HSE06-D3(BJ)//r2SCAN+rVV10 with a CCSD(T) cluster correction predicts that the etch step (*O)3Si(CH3) + HF(g) + H2O(g) → (*O)2SiF(CH3) + *OH + H2O(g) (HF breaking the Si-O back bond, with H2O as the proton's relay) on amorphous SiO$_2$ slab with 4.1 Si-bound CH$_3$ groups per nm² of surface (reaction site: Si, initial bonds to O: 1.61, 1.64 and 1.66 Å, to C: 1.84 Å, bond broken: 1.66 Å, cell area: 1.45 nm²) (remark: not checked against measurements; a better way to the gas may need less; may include the release of crowding strain; one patch of a glass that a learned potential made; one site of one small amorphous model) has a desorption energy of the gas-phase product of 0.61 eV.